## h-boron nitride, Si substituting for B (Si_B), at the measured lattice, charge +1, atom: B with 3 N at 1.43 to 1.53 Å, 2.7 Å from the defect
r²SCAN ΔSCF results
remark: such values missed their lab check, which had only other elements
B 1s XPS chemical shift relative to the defect-free host: 1.59 eV
initial-state contribution to the B 1s core-level shift relative to the perfect crystal: 1.72 eV
final-state contribution to the B 1s core-level shift relative to the perfect crystal: -0.13 eV

## diamond cubic elemental silicon, F-B pair (F_i–B_Si), charge 0, atom: B with 4 Si at 2.01 to 2.09 Å, part of the defect
HSE06 ΔSCF on r²SCAN geometries results
remark: such values missed their lab check, which had only other elements; one k-point can split like atoms by about 0.3 eV
B 1s BE shift referenced to the boron-on-silicon defect with charge -1: 0.26 eV

## α-cristobalite SiO2 (101) with silanol number α_OH = 4.9 nm⁻² (single silanols), B atom (bonded to 3 Br, and to O of the surface) of intact adsorbed BBr3, at a coverage of 0.61/nm²
PBEsol ΔSCF on r²SCAN+rVV10 geometries results
remark: not checked against measurements
ΔBE(B 1s) vs. gas-phase BBr3 (reference B bonded to 3 Br): -0.83 eV

## 4H-carborundum, F-B pair (F_C–B_C), 4H polytype, charge 0, on the C site with 4 Si at 1.89 Å, atom: B with 4 Si at 1.92 to 1.97 Å, part of the defect
r²SCAN ΔSCF results
remark: such values missed their lab check, which had only other elements
B 1s BE shift referenced to the boron-on-silicon defect with charge -1: -3.13 eV
B 1s BE shift due to initial-state effects, relative to the B-on-Si defect at q = -1: -2.82 eV
final-state relaxation contribution to the B 1s BE shift (reference: B on the Si sublattice at charge -1): -0.31 eV

## diamond-cubic germanium [Fd-3m], B-As pair (B_Ge–As_Ge), at the measured lattice, charge 0, atom: B with 3 Ge at 2.15 Å and 1 As at 2.18 Å, part of the defect
r²SCAN ΔSCF results
remark: such values missed their lab check, which had only other elements; one k-point can split like atoms by about 0.3 eV
B 1s BE shift referenced to the boron-on-germanium defect with charge -1: 0.65 eV
B 1s BE shift due to initial-state effects, relative to the B-on-Ge defect at q = -1: 0.64 eV
final-state relaxation contribution to the B 1s BE shift (reference: B on the Ge sublattice at charge -1): 0.01 eV

## a-Si3N4 with 4.3 NH2/nm² and 4.3 NH/nm², B atom (in B2H6; bonded to 4 H) of reacted B2H6 (rearranged), at a coverage of 0.86/nm²
HSE06 ΔSCF on r²SCAN+rVV10 geometries results
remark: not checked against measurements; one small patch, and a learned potential made the glass; the surface is metastable, as it has a lower form; other products may be lower
B 1s binding energy shift relative to B bonded to 4 H and B in gas-phase B2H6: -4.47 eV

## amorphous Al2O3 with 7.2 OH per nm², B atom (bonded to 3 Cl, and to O of the surface) of intact adsorbed BCl3, coverage 0.90 per nm²
PBEsol ΔSCF on r²SCAN+rVV10 geometries results
remark: not checked against measurements; one small patch, and a learned potential made the glass; the surface is metastable, as it has a lower form; a bond of the surface opens
ΔBE(B 1s) vs. gas-phase BCl3 (reference B bonded to 3 Cl): -1.92 eV

## clean amorphous InGaZnO4 surface, B atom (bonded to 3 F, and to O of the surface) of intact adsorbed BF3, at a coverage of 0.86/nm²
PBEsol ΔSCF on r²SCAN+rVV10 geometries results
remark: not checked against measurements; one small patch, and a learned potential made the glass
ΔBE(B 1s) vs. gas-phase BF3 (reference B bonded to 3 F): -3.08 eV

## sinoite (disilicon dinitride oxide), vacancy-B pair (Vac_N–B_Si), charge 0, atom: B with 1 O at 1.38 Å and 2 N at 1.46 to 1.49 Å, part of the defect
r²SCAN ΔSCF results
remark: such values missed their lab check, which had only other elements
B 1s BE shift referenced to the boron-on-silicon defect with charge -1: 1.08 eV
B 1s BE shift due to initial-state effects, relative to the B-on-Si defect at q = -1: 1.00 eV
final-state relaxation contribution to the B 1s BE shift (reference: B on the Si sublattice at charge -1): 0.08 eV